Relaxed structures from a DFT study of these cases:
- a layer of atomic O on the stepped Ir(211) surface; 5.5 O atoms/nm²
- subsurface interstitial O under the stepped Ir(211) surface
- inward diffusion of O at the stepped Ir(211) surface
- outward diffusion of O at the stepped Ir(211) surface
- the transition state for diffusion of O into the stepped Ir(211) surface

They can include metastable forms, forms that only their symmetry keeps from distorting, and reference structures, such as a clean host or a free molecule. Many lattices were held, and may come from another functional. Learned potentials proposed many of the starting structures, and made any amorphous part.

A slab (56 Ir and 4 O atoms), relaxed in rev-vdW-DF2 with the first 16 atoms held:
60
Lattice="8.6346 0 0 -1.7269 8.4602 0 0 0 23.7" pbc="T T F"
Ir 4.317 1.762 5.5
Ir 6.044 3.878 5.5
Ir -0.864 5.993 5.5
Ir 0.864 8.108 5.5
Ir 6.908 1.41 6.288
Ir 0 3.525 6.288
Ir 1.727 5.64 6.288
Ir 3.454 7.755 6.288
Ir 0.864 1.058 7.076
Ir 2.59 3.173 7.076
Ir 4.317 5.288 7.076
Ir 6.044 7.403 7.076
Ir 3.454 0.705 7.865
Ir 5.181 2.82 7.865
Ir 6.908 4.935 7.865
Ir 0 7.05 7.865
Ir 6.061 0.338 8.624
Ir 7.788 2.454 8.624
Ir 0.881 4.569 8.623
Ir 2.607 6.684 8.624
Ir 1.741 2.103 9.432
Ir 3.468 4.219 9.432
Ir 5.195 6.334 9.432
Ir -1.713 8.449 9.432
Ir 4.328 1.754 10.21
Ir 6.054 3.869 10.211
Ir -0.853 5.984 10.211
Ir 0.873 8.099 10.211
Ir 6.913 1.406 10.964
Ir 0.004 3.521 10.964
Ir 1.732 5.636 10.964
Ir 3.458 7.751 10.964
Ir 0.857 1.063 11.779
Ir 2.584 3.178 11.779
Ir 4.311 5.293 11.779
Ir 6.038 7.408 11.779
Ir 3.455 0.703 12.551
Ir 5.181 2.819 12.551
Ir 6.908 4.935 12.552
Ir 0 7.049 12.552
Ir 6.068 0.333 13.354
Ir 7.794 2.449 13.353
Ir 0.887 4.563 13.353
Ir 2.614 6.679 13.353
Ir 1.75 2.097 14.162
Ir 3.476 4.211 14.162
Ir 5.203 6.327 14.163
Ir -1.705 8.442 14.163
Ir 4.326 1.756 14.848
Ir 6.051 3.871 14.848
Ir -0.855 5.986 14.849
Ir 0.871 8.101 14.848
Ir 6.914 1.41 15.714
Ir 0.002 3.52 15.714
Ir 1.733 5.639 15.714
Ir 3.455 7.75 15.714
O 6.263 0.174 17.06
O 7.984 2.295 17.069
O 1.084 4.403 17.061
O 2.803 6.524 17.069

A slab (56 Ir and 4 O atoms), relaxed in rev-vdW-DF2 with the first 16 atoms held:
60
Lattice="8.6346 0 0 -1.7269 8.4602 0 0 0 23.7" pbc="T T F"
Ir 4.317 1.762 5.5
Ir 6.044 3.878 5.5
Ir -0.864 5.993 5.5
Ir 0.864 8.108 5.5
Ir 6.908 1.41 6.288
Ir 0 3.525 6.288
Ir 1.727 5.64 6.288
Ir 3.454 7.755 6.288
Ir 0.864 1.058 7.076
Ir 2.59 3.173 7.076
Ir 4.317 5.288 7.076
Ir 6.044 7.403 7.076
Ir 3.454 0.705 7.865
Ir 5.181 2.82 7.865
Ir 6.908 4.935 7.865
Ir 0 7.05 7.865
Ir 6.059 0.34 8.621
Ir 7.793 2.455 8.624
Ir 0.883 4.567 8.625
Ir 2.607 6.679 8.624
Ir 1.741 2.102 9.434
Ir 3.469 4.219 9.434
Ir 5.197 6.333 9.427
Ir -1.712 8.446 9.427
Ir 4.325 1.756 10.215
Ir 6.054 3.875 10.206
Ir -0.851 5.983 10.211
Ir 0.868 8.099 10.206
Ir 6.913 1.411 10.948
Ir 3.454 7.749 10.948
Ir 0.007 3.515 10.974
Ir 1.739 5.635 10.974
Ir 0.863 1.055 11.784
Ir 2.585 3.177 11.785
Ir 4.319 5.289 11.784
Ir 6.04 7.406 11.771
Ir 6.908 4.93 12.542
Ir 0.006 7.051 12.542
Ir 3.46 0.712 12.574
Ir 5.175 2.813 12.574
Ir 6.08 0.324 13.31
Ir 7.799 2.444 13.346
Ir 2.619 6.676 13.346
Ir 0.883 4.567 13.356
Ir 1.747 2.096 14.167
Ir 3.476 4.214 14.167
Ir 5.198 6.344 14.177
Ir -1.722 8.444 14.177
Ir 6.06 3.93 14.841
Ir -0.857 5.987 14.841
Ir 0.816 8.082 14.841
Ir 4.343 1.742 14.914
Ir 6.89 1.423 15.648
Ir 3.438 7.771 15.648
Ir 0.033 3.512 15.727
Ir 1.747 5.611 15.727
O 5.176 1.062 16.73
O 7.949 2.255 17.04
O 2.833 6.567 17.04
O 1.03 4.447 17.107

A slab (56 Ir and 4 O atoms), relaxed in rev-vdW-DF2 with the first 16 atoms held:
60
Lattice="8.6346 0 0 -1.7269 8.4602 0 0 0 23.7" pbc="T T F"
Ir 4.317 1.762 5.5
Ir 6.044 3.878 5.5
Ir -0.864 5.993 5.5
Ir 0.864 8.108 5.5
Ir 6.908 1.41 6.288
Ir 0 3.525 6.288
Ir 1.727 5.64 6.288
Ir 3.454 7.755 6.288
Ir 0.864 1.058 7.076
Ir 2.59 3.173 7.076
Ir 4.317 5.288 7.076
Ir 6.044 7.403 7.076
Ir 3.454 0.705 7.865
Ir 5.181 2.82 7.865
Ir 6.908 4.935 7.865
Ir 0 7.05 7.865
Ir 6.06 0.332 8.622
Ir 7.788 2.452 8.622
Ir 0.889 4.572 8.624
Ir 2.608 6.683 8.637
Ir 1.744 2.102 9.431
Ir 3.466 4.219 9.431
Ir 5.19 6.338 9.435
Ir -1.71 8.449 9.429
Ir 4.328 1.762 10.207
Ir 6.055 3.878 10.206
Ir -0.859 5.98 10.198
Ir 0.869 8.095 10.208
Ir 6.915 1.411 10.95
Ir 0.005 3.52 10.944
Ir 1.724 5.63 10.99
Ir 3.464 7.759 10.986
Ir 0.857 1.075 11.784
Ir 2.58 3.167 11.795
Ir 4.317 5.285 11.777
Ir 6.051 7.405 11.775
Ir 3.466 0.698 12.519
Ir 5.175 2.808 12.565
Ir 6.912 4.936 12.553
Ir 0.003 7.057 12.568
Ir 6.06 0.336 13.344
Ir 7.808 2.447 13.348
Ir 0.891 4.567 13.351
Ir 2.599 6.693 13.36
Ir 3.482 4.246 14.138
Ir 6.905 8.424 14.147
Ir 1.729 2.112 14.24
Ir 5.202 6.335 14.157
Ir 4.312 1.781 14.885
Ir 6.082 3.84 14.861
Ir -0.868 6.004 14.853
Ir 0.839 8.1 14.882
Ir 6.915 1.479 15.657
Ir -0.108 3.509 15.674
Ir 1.785 5.685 15.716
Ir 3.5 7.66 15.719
O 2.623 1.38 15.98
O 1.074 4.26 16.931
O 6.446 0.215 16.966
O 2.798 6.532 17.143

A slab (56 Ir and 4 O atoms), relaxed in rev-vdW-DF2 with the first 16 atoms held:
60
Lattice="8.6346 0 0 -1.7269 8.4602 0 0 0 23.7" pbc="T T F"
Ir 4.317 1.762 5.5
Ir 6.044 3.878 5.5
Ir -0.864 5.993 5.5
Ir 0.864 8.108 5.5
Ir 6.908 1.41 6.288
Ir 0 3.525 6.288
Ir 1.727 5.64 6.288
Ir 3.454 7.755 6.288
Ir 0.864 1.058 7.076
Ir 2.59 3.173 7.076
Ir 4.317 5.288 7.076
Ir 6.044 7.403 7.076
Ir 3.454 0.705 7.865
Ir 5.181 2.82 7.865
Ir 6.908 4.935 7.865
Ir 0 7.05 7.865
Ir 6.062 0.338 8.62
Ir 7.791 2.451 8.631
Ir 0.881 4.568 8.62
Ir 2.611 6.681 8.627
Ir 1.74 2.104 9.431
Ir 3.47 4.212 9.422
Ir 5.202 6.333 9.422
Ir -1.714 8.45 9.431
Ir 4.324 1.754 10.211
Ir 6.056 3.868 10.216
Ir -0.853 5.988 10.211
Ir 0.871 8.101 10.209
Ir 6.903 1.399 10.971
Ir 0.01 3.532 10.971
Ir 1.728 5.628 10.961
Ir 3.466 7.758 10.962
Ir 0.846 1.071 11.768
Ir 2.582 3.179 11.784
Ir 4.344 5.266 11.768
Ir 6.037 7.41 11.784
Ir 3.448 0.709 12.563
Ir 5.176 2.815 12.568
Ir 6.912 4.94 12.568
Ir -0.005 7.055 12.563
Ir 2.668 6.634 13.191
Ir 6.028 0.316 13.384
Ir 7.783 2.457 13.359
Ir 0.896 4.605 13.384
Ir 1.735 2.135 14.132
Ir 6.89 8.448 14.131
Ir 3.472 4.204 14.176
Ir 5.211 6.332 14.176
Ir 4.297 1.721 14.887
Ir 6.087 3.842 14.886
Ir -0.826 6.021 14.887
Ir 0.673 8.263 14.872
O 2.242 6.982 15.115
Ir 6.913 1.468 15.641
Ir -0.056 3.508 15.641
Ir 1.819 5.24 16.04
Ir 3.864 7.745 16.038
O 6.908 0.216 17.098
O 1.167 3.765 17.099
O 3.172 6.225 17.084

A slab (56 Ir and 4 O atoms), relaxed in rev-vdW-DF2 with the first 16 atoms held:
60
Lattice="8.6346 0 0 -1.7269 8.4602 0 0 0 23.7" pbc="T T F"
Ir 4.317 1.762 5.5
Ir 6.044 3.878 5.5
Ir -0.864 5.993 5.5
Ir 0.864 8.108 5.5
Ir 6.908 1.41 6.288
Ir 0 3.525 6.288
Ir 1.727 5.64 6.288
Ir 3.454 7.755 6.288
Ir 0.864 1.058 7.076
Ir 2.59 3.173 7.076
Ir 4.317 5.288 7.076
Ir 6.044 7.403 7.076
Ir 3.454 0.705 7.865
Ir 5.181 2.82 7.865
Ir 6.908 4.935 7.865
Ir 0 7.05 7.865
Ir 6.06 0.335 8.627
Ir 7.789 2.45 8.616
Ir 0.888 4.57 8.625
Ir 2.608 6.683 8.636
Ir 1.747 2.099 9.423
Ir 3.465 4.222 9.433
Ir 5.192 6.334 9.432
Ir -1.714 8.447 9.428
Ir 4.323 1.754 10.216
Ir 6.057 3.873 10.198
Ir -0.857 5.98 10.195
Ir 0.879 8.099 10.212
Ir 0.019 3.511 10.93
Ir 6.903 1.397 10.968
Ir 1.735 5.638 11.005
Ir 3.461 7.756 10.983
Ir 0.853 1.057 11.768
Ir 2.588 3.175 11.777
Ir 4.318 5.29 11.779
Ir 6.048 7.401 11.773
Ir 6.926 4.923 12.514
Ir 0.013 7.063 12.549
Ir 3.448 0.711 12.574
Ir 5.178 2.807 12.557
Ir 7.8 2.443 13.329
Ir 0.887 4.571 13.335
Ir 6.076 0.401 13.383
Ir 2.539 6.661 13.436
Ir 1.721 2.112 14.139
Ir 5.306 6.224 14.147
Ir 0.025 0.005 14.191
Ir 3.456 4.211 14.171
Ir 6.104 3.853 14.838
Ir -0.877 6.012 14.824
O 3.886 7.418 14.808
Ir 4.242 1.815 14.905
Ir 0.82 8.148 14.907
Ir -0.043 3.511 15.642
Ir 6.965 1.533 15.699
Ir 1.58 5.592 15.721
Ir 4.33 0.062 16.756
O 1.043 4.165 17.048
O 6.007 0.829 17.172
O 2.067 6.799 17.19

A slab (56 Ir and 4 O atoms), relaxed in rev-vdW-DF2 with the first 16 atoms held:
60
Lattice="8.6346 0 0 -1.7269 8.4602 0 0 0 23.7" pbc="T T F"
Ir 4.317 1.762 5.5
Ir 6.044 3.878 5.5
Ir -0.864 5.993 5.5
Ir 0.864 8.108 5.5
Ir 6.908 1.41 6.288
Ir 0 3.525 6.288
Ir 1.727 5.64 6.288
Ir 3.454 7.755 6.288
Ir 0.864 1.058 7.076
Ir 2.59 3.173 7.076
Ir 4.317 5.288 7.076
Ir 6.044 7.403 7.076
Ir 3.454 0.705 7.865
Ir 5.181 2.82 7.865
Ir 6.908 4.935 7.865
Ir 0 7.05 7.865
Ir 6.06 0.33 8.64
Ir 7.774 2.486 8.621
Ir 0.918 4.542 8.616
Ir 2.571 6.688 8.641
Ir 0.072 0.178 9.328
Ir 5.016 6.242 9.337
Ir 1.784 2.112 9.457
Ir 3.463 4.182 9.46
Ir 4.344 1.742 10.237
Ir 6.066 3.868 10.241
Ir -0.642 5.818 10.245
Ir 0.889 8.085 10.235
O 6.471 7.057 10.362
Ir 6.932 1.386 10.994
Ir 0.036 3.458 11.003
Ir 1.796 5.609 11.055
Ir 3.497 7.748 11.052
Ir 0.867 1.034 11.818
Ir 2.608 3.154 11.837
Ir 4.351 5.284 11.835
Ir 5.997 7.466 12.22
Ir 3.448 0.698 12.598
Ir 5.193 2.818 12.6
Ir 6.944 4.926 12.605
Ir 0.017 7.026 12.602
Ir 7.814 2.424 13.402
Ir 0.909 4.554 13.412
Ir 2.628 6.665 13.419
Ir 5.99 0.373 13.47
Ir 1.751 2.077 14.23
Ir 3.479 4.205 14.229
Ir 0.061 0.013 14.401
Ir 5.184 6.28 14.366
Ir 4.286 1.775 14.93
Ir 6.092 3.831 14.924
Ir -0.849 5.994 14.919
Ir 0.864 8.117 14.911
Ir -0.063 3.48 15.718
Ir 6.923 1.493 15.751
Ir 1.768 5.668 15.775
Ir 3.396 7.726 15.812
O 1.066 4.244 17.013
O 6.307 0.292 17.067
O 2.707 6.57 17.22

A slab (56 Ir and 4 O atoms), relaxed in rev-vdW-DF2 with the first 16 atoms held:
60
Lattice="8.6346 0 0 -1.7269 8.4602 0 0 0 23.7" pbc="T T F"
Ir 4.317 1.762 5.5
Ir 6.044 3.878 5.5
Ir -0.864 5.993 5.5
Ir 0.864 8.108 5.5
Ir 6.908 1.41 6.288
Ir 0 3.525 6.288
Ir 1.727 5.64 6.288
Ir 3.454 7.755 6.288
Ir 0.864 1.058 7.076
Ir 2.59 3.173 7.076
Ir 4.317 5.288 7.076
Ir 6.044 7.403 7.076
Ir 3.454 0.705 7.865
Ir 5.181 2.82 7.865
Ir 6.908 4.935 7.865
Ir 0 7.05 7.865
Ir 6.045 0.314 8.59
Ir 7.804 2.474 8.589
Ir 0.885 4.579 8.63
Ir 2.604 6.682 8.647
Ir 1.737 2.109 9.441
Ir 3.459 4.227 9.433
Ir 5.188 6.339 9.444
Ir -1.684 8.425 9.414
Ir 4.314 1.772 10.222
Ir 6.03 3.878 10.227
Ir -0.858 5.979 10.216
Ir 0.881 8.102 10.215
Ir 6.967 1.358 10.754
Ir -0.018 3.524 10.968
Ir 1.717 5.644 11.013
Ir 3.457 7.771 11.011
Ir 0.864 1.064 11.794
Ir 2.53 3.187 11.788
Ir 4.284 5.339 11.787
Ir 6.042 7.404 11.809
Ir 3.461 0.71 12.588
O 6.487 1.742 12.618
Ir 4.967 2.995 12.604
Ir 6.908 4.931 12.585
Ir -0.009 7.059 12.579
Ir 0.895 4.62 13.372
Ir 2.576 6.658 13.415
Ir 8.034 2.53 13.524
Ir 6.042 0.091 13.587
Ir 1.827 2.068 14.24
Ir 3.421 4.246 14.231
Ir 5.233 6.259 14.223
Ir -1.68 8.433 14.213
Ir 4.369 1.725 14.904
Ir 6.114 3.792 14.912
Ir -0.865 5.994 14.9
Ir 0.858 8.107 14.896
Ir 7.029 1.487 15.77
Ir -0.041 3.549 15.769
Ir 1.722 5.631 15.813
Ir 3.362 7.646 15.831
O 6.426 0.161 16.952
O 1.083 4.223 17.112
O 2.757 6.472 17.24

A slab (56 Ir and 4 O atoms), relaxed in rev-vdW-DF2 with the first 16 atoms held:
60
Lattice="8.6346 0 0 -1.7269 8.4602 0 0 0 23.7" pbc="T T F"
Ir 4.317 1.762 5.5
Ir 6.044 3.878 5.5
Ir -0.864 5.993 5.5
Ir 0.864 8.108 5.5
Ir 6.908 1.41 6.288
Ir 0 3.525 6.288
Ir 1.727 5.64 6.288
Ir 3.454 7.755 6.288
Ir 0.864 1.058 7.076
Ir 2.59 3.173 7.076
Ir 4.317 5.288 7.076
Ir 6.044 7.403 7.076
Ir 3.454 0.705 7.865
Ir 5.181 2.82 7.865
Ir 6.908 4.935 7.865
Ir 0 7.05 7.865
Ir 6.045 0.366 8.622
Ir 7.823 2.425 8.62
Ir 0.851 4.579 8.622
Ir 2.609 6.682 8.654
Ir 3.291 4.128 9.334
Ir 5.248 6.525 9.334
Ir 1.742 2.061 9.457
Ir -1.671 8.456 9.457
Ir 4.34 1.748 10.237
Ir 6.259 3.702 10.247
Ir -0.845 5.973 10.237
Ir 0.894 8.082 10.235
O 4.74 4.943 10.365
Ir 6.945 1.341 11.003
Ir 0.075 3.502 11.003
Ir 1.754 5.619 11.047
Ir 3.479 7.732 11.047
Ir 0.873 1.049 11.829
Ir 2.619 3.164 11.836
Ir 6.058 7.376 11.835
Ir 4.254 5.339 12.221
Ir 3.459 0.712 12.598
Ir 5.21 2.804 12.604
Ir 6.929 4.909 12.604
Ir -0.006 7.043 12.598
Ir 6.076 0.315 13.408
Ir 7.815 2.432 13.403
Ir 0.907 4.558 13.409
Ir 2.542 6.737 13.478
Ir 1.756 2.092 14.241
Ir -1.699 8.436 14.241
Ir 3.446 4.176 14.378
Ir 5.232 6.364 14.378
Ir 4.298 1.75 14.915
Ir 6.106 3.826 14.925
Ir -0.855 6.013 14.915
Ir 0.827 8.137 14.927
Ir 6.93 1.476 15.72
Ir -0.062 3.487 15.721
Ir 1.738 5.689 15.815
Ir 3.409 7.734 15.816
O 6.361 0.284 17.059
O 0.995 4.284 17.056
O 2.686 6.619 17.238

A slab (56 Ir and 4 O atoms), relaxed in rev-vdW-DF2 with the first 16 atoms held:
60
Lattice="8.6346 0 0 -1.7269 8.4602 0 0 0 23.7" pbc="T T F"
Ir 4.317 1.762 5.5
Ir 6.044 3.878 5.5
Ir -0.864 5.993 5.5
Ir 0.864 8.108 5.5
Ir 6.908 1.41 6.288
Ir 0 3.525 6.288
Ir 1.727 5.64 6.288
Ir 3.454 7.755 6.288
Ir 0.864 1.058 7.076
Ir 2.59 3.173 7.076
Ir 4.317 5.288 7.076
Ir 6.044 7.403 7.076
Ir 3.454 0.705 7.865
Ir 5.181 2.82 7.865
Ir 6.908 4.935 7.865
Ir 0 7.05 7.865
Ir 6.06 0.332 8.625
Ir 7.787 2.453 8.619
Ir 0.888 4.572 8.622
Ir 2.609 6.681 8.638
Ir 1.741 2.105 9.431
Ir 3.468 4.223 9.433
Ir 5.194 6.334 9.433
Ir -1.713 8.446 9.427
Ir 4.324 1.754 10.207
Ir 6.046 3.869 10.213
Ir -0.852 5.992 10.209
Ir 0.882 8.104 10.198
Ir 6.911 1.406 10.947
Ir 0.002 3.52 10.943
Ir 1.727 5.63 10.989
Ir 3.466 7.756 10.985
Ir 0.855 1.057 11.762
Ir 2.59 3.17 11.779
Ir 4.319 5.294 11.793
Ir 6.039 7.401 11.791
Ir 3.448 0.707 12.55
Ir 6.928 4.925 12.522
Ir 5.188 2.821 12.575
Ir -0.005 7.047 12.56
Ir 6.06 0.321 13.344
Ir 7.793 2.45 13.333
Ir 0.886 4.579 13.349
Ir 2.616 6.685 13.355
Ir 0.038 0.015 14.149
Ir 3.443 4.194 14.145
Ir 1.743 2.091 14.164
Ir 5.178 6.346 14.23
Ir 0.85 8.121 14.844
Ir 4.29 1.754 14.853
Ir 6.078 3.814 14.915
Ir -0.837 6.014 14.879
Ir 6.927 1.472 15.649
Ir -0.009 3.431 15.663
Ir 1.767 5.677 15.72
Ir 3.394 7.756 15.723
O 6.079 5.588 15.946
O 6.406 0.229 16.961
O 1.092 4.241 16.953
O 2.779 6.542 17.125

A slab (56 Ir and 4 O atoms), relaxed in rev-vdW-DF2 with the first 16 atoms held:
60
Lattice="8.6346 0 0 -1.7269 8.4602 0 0 0 23.7" pbc="T T F"
Ir 4.317 1.762 5.5
Ir 6.044 3.878 5.5
Ir -0.864 5.993 5.5
Ir 0.864 8.108 5.5
Ir 6.908 1.41 6.288
Ir 0 3.525 6.288
Ir 1.727 5.64 6.288
Ir 3.454 7.755 6.288
Ir 0.864 1.058 7.076
Ir 2.59 3.173 7.076
Ir 4.317 5.288 7.076
Ir 6.044 7.403 7.076
Ir 3.454 0.705 7.865
Ir 5.181 2.82 7.865
Ir 6.908 4.935 7.865
Ir 0 7.05 7.865
Ir 6.077 0.353 8.588
Ir 7.788 2.459 8.634
Ir 0.877 4.57 8.632
Ir 2.593 6.662 8.596
Ir 1.735 2.107 9.432
Ir 3.462 4.223 9.446
Ir 5.223 6.31 9.416
Ir -1.72 8.455 9.445
Ir 4.311 1.759 10.222
Ir 6.045 3.865 10.227
Ir -0.857 5.997 10.223
Ir 0.866 8.113 10.218
Ir 3.524 7.703 10.765
Ir 6.893 1.408 10.972
Ir -0.004 3.531 10.973
Ir 1.722 5.65 11.003
Ir 0.811 1.081 11.781
Ir 2.569 3.216 11.787
Ir 4.311 5.284 11.814
Ir 6.033 7.421 11.821
Ir 3.268 0.862 12.582
Ir 5.191 2.802 12.608
Ir 6.9 4.946 12.584
Ir 0.003 7.059 12.582
O 3.083 8.072 12.644
Ir 0.849 4.54 13.34
Ir 7.82 2.494 13.398
Ir 2.546 6.437 13.58
Ir 6.287 0.42 13.653
Ir 1.721 2.133 14.215
Ir 5.218 6.316 14.217
Ir -1.622 8.431 14.233
Ir 3.524 4.149 14.252
Ir 4.328 1.704 14.914
Ir 6.102 3.837 14.916
Ir -0.835 6.016 14.893
Ir 0.898 8.103 14.9
Ir -0.023 3.571 15.709
Ir 7.042 1.555 15.819
Ir 3.435 7.64 15.816
Ir 1.745 5.634 15.889
O 6.45 0.207 16.973
O 0.997 4.267 17.141
O 2.747 6.554 17.278

A slab (56 Ir and 4 O atoms), relaxed in rev-vdW-DF2 with the first 16 atoms held:
60
Lattice="8.6346 0 0 -1.7269 8.4602 0 0 0 23.7" pbc="T T F"
Ir 4.317 1.762 5.5
Ir 6.044 3.878 5.5
Ir -0.864 5.993 5.5
Ir 0.864 8.108 5.5
Ir 6.908 1.41 6.288
Ir 0 3.525 6.288
Ir 1.727 5.64 6.288
Ir 3.454 7.755 6.288
Ir 0.864 1.058 7.076
Ir 2.59 3.173 7.076
Ir 4.317 5.288 7.076
Ir 6.044 7.403 7.076
Ir 3.454 0.705 7.865
Ir 5.181 2.82 7.865
Ir 6.908 4.935 7.865
Ir 0 7.05 7.865
Ir 6.073 0.346 8.59
Ir 7.791 2.454 8.634
Ir 0.886 4.572 8.64
Ir 2.599 6.659 8.594
Ir 1.731 2.11 9.44
Ir 3.468 4.211 9.432
Ir -1.704 8.451 9.431
Ir 5.2 6.326 9.451
Ir 4.323 1.788 10.216
Ir 6.068 3.868 10.227
Ir -0.842 5.977 10.22
Ir 0.851 8.102 10.206
Ir 3.362 7.813 10.764
Ir 6.926 1.394 10.978
Ir 0.01 3.514 10.988
Ir 1.754 5.626 11.021
Ir 0.87 1.068 11.797
Ir 2.593 3.15 11.81
Ir 4.331 5.143 11.784
Ir 6.183 7.369 11.783
O 4.215 7.459 12.488
Ir 3.497 0.687 12.589
Ir 5.207 2.802 12.61
Ir 6.915 4.935 12.605
Ir 0.021 7.049 12.592
Ir 7.861 2.471 13.402
Ir 0.911 4.558 13.37
Ir 2.576 6.605 13.506
Ir 6.137 0.519 13.695
Ir 1.766 2.082 14.221
Ir 3.501 4.192 14.228
Ir -1.673 8.433 14.224
Ir 5.269 6.258 14.525
Ir 4.271 1.77 14.948
Ir 6.13 3.837 14.935
Ir -0.823 6.017 14.912
Ir 0.886 8.121 14.904
Ir -0.001 3.546 15.702
Ir 7.023 1.541 15.847
Ir 1.775 5.636 15.809
Ir 3.435 7.682 15.864
O 6.356 0.292 17.081
O 1.068 4.259 17.085
O 2.73 6.526 17.254
